Computed values

formula & system & method & remark & result \\
\hline
ferroelectric orthorhombic HfO$_2$ & La replacing Hf, charge 0, spin 1/2, about C1 symmetry, nucleus: O with 3 Hf at 2.04 to 2.14 Å, 4.55 Å from the atom with the most spin & PBEsol on HSE06 geometries & a lower, rearranged state exists; the electron may be partly the host's own & ¹⁷O A$_{iso}$ -1.95 MHz; ¹⁷O anisotropic hfi parameter (A∥ − a)/2 -5.66 MHz; ¹⁷O C$_Q$ 1.16 MHz; atomic spin population (Voronoi partitioning) 0.035 electrons \\
α-Al$_2$O$_3$ & Ru replacing Al, charge +1, spin 1, about C1 symmetry, nucleus: O with 3 Al at 1.86 to 2.02 Å and 1 Ru at 1.95 Å, 1.95 Å from the atom with the most spin & PBEsol on HSE06 geometries & - & ¹⁷O A$_{iso}$ -1.36 MHz; ¹⁷O anisotropic hfi parameter (A∥ − a)/2 4.32 MHz; atomic spin population (Voronoi partitioning) 0.102 electrons \\